Simulation summary

According to DFT-HSE06, AgNa2F3 (P-3m1, trigonal) has a calculated minimum direct energy gap of 3.960 eV.
At the DD-RSH-CAM+SOC level, SnCuYS3 (P21/m, monoclinic) (biaxial ε∥ = -1.5%, (001) plane) shows a calculated minimum direct energy gap of 2.372 eV.